Computed values

DFT-r2SCAN predicts that Al<sub>3</sub>VHf<sub>2</sub> (space group R-3m) has a nearest neighbours (Al–Al) of 2.64 Å, a nearest neighbours (V–Al) of 2.64 Å and a nearest neighbours (Hf–Al) of 3.07 Å. DFT-r2SCAN predicts that Hf4SiC2Sb (space group P-6m2) has a width of hyperbolic range of 0.00 eV and a mean interband ε2 from 800 to 2500 nm of 30. DFT-r2SCAN gives Ir<sub>2</sub>CaSi<sub>2</sub> (space group P4/nmm) a unscreened plasma energy of free electrons of 4.22 eV, a least unscreened plasma energy over polarisations of 2.24 eV, a lowest plasmon of 19.13 eV, a plasmonic quality −ε1/ε2 at 633 nm of 0.25, a sunlight absorbed by an opaque piece of 40 % and a daylight through a 10 nm film of 33 %. DFT-r2SCAN predicts that PdKF<sub>5</sub> (space group C2/c) has an electrons per atom (filled shells, K 3p) of 6.0, a band centre from the valence band top (filled shells, K 3p) of -9.57 eV, an electrons per atom (filled shells, Pd 4d) of 7.5, a band centre from the valence band top (filled shells, Pd 4d) of -3.51 eV, an electrons per atom (filled shells, F 2p) of 5.5 and a band centre from the valence band top (filled shells, F 2p) of -2.53 eV. DFT-r2SCAN predicts that Ag<sub>4</sub>CaF<sub>6</sub> (space group P1) has an elastic constant (C11) of 85.4 GPa, an elastic constant (C12) of 59.4 GPa, an elastic constant (C13) of 59.1 GPa, an elastic constant (C22) of 101 GPa, an elastic constant (C23) of 69.6 GPa and an elastic constant (C33) of 92.7 GPa. DFT-r2SCAN predicts that PdTiGe (space group P-62m) has a plasma frequency of 1.47 eV, a rms Fermi velocity of 2.10 ×10⁵ m/s, a resistivity times mean free path of 56.7 ×10⁻¹⁶ Ω m², a lowest plasma frequency of 1.24 eV, a highest plasma frequency of 1.85 eV and a resistivity times mean free path along best axis of 43.1 ×10⁻¹⁶ Ω m². DFT-r2SCAN gives Pd4BiAs (space group P21/m) a reflectance (450 nm) of 52 %, a reflectance (550 nm) of 55 %, a reflectance (633 nm) of 58 % and a reflectance (650 nm) of 58 %. DFT-r2SCAN predicts that Ca2Ru2Al (space group Immm) (remark: metallic, and in good metals electrons carry most of the heat) has a bulk over shear modulus of 2.25, a longitudinal sound speed of 5.26 km/s, a transverse sound speed of 2.78 km/s, a mean sound speed of 3.11 km/s, a Debye temperature of 336 K and a minimum lattice thermal conductivity of 0.79 W/(m K). r2SCAN+rVV10 predicts that Sn<sub>2</sub>PuSb (space group P4/mmm) has a mean Bader basin volume (Pu) of 22.0 Å³, a mean Bader basin volume (Sn) of 25.6 Å³ and a mean Bader basin volume (Sb) of 28.1 Å³. DFT-r2SCAN gives La2PtSi2 (space group C2/m) a unscreened plasma energy of free electrons of 2.01 eV, a least unscreened plasma energy over polarisations of 1.58 eV, a lowest plasmon of 13.71 eV, a sunlight absorbed by an opaque piece of 52 %, a daylight through a 10 nm film of 30 % and a width of hyperbolic range of 0.00 eV. DFT-r2SCAN predicts that La2Pt4Sn3Sb (space group P-4m2) has a density of 11.1 g/cm³. DFT-r2SCAN predicts that Pt<sub>2</sub>MgLaP<sub>2</sub> (space group P-3m1) has a reflectance (450 nm) of 37 %, a reflectance (550 nm) of 37 %, a reflectance (633 nm) of 40 % and a reflectance (650 nm) of 41 %.